Q: What does r2SCAN+D3(BJ) give for AuS2Cl (C2221) (-1% uniaxial strain along [100])?
A: The hole conductivity effective mass (directional harmonic mean) is 0.746 m_e, the optical transition energy (median) is 2.483 eV, the total energy per atom referenced to zero strain is 0.926 meV atom⁻¹ and the uniaxial stress (tension positive) is -1.165 GPa.